Simulation summary

[r²SCAN] intermetallic Hf4In5Al (P4/m): average interband ε₂ between 800 and 2500 nm = 31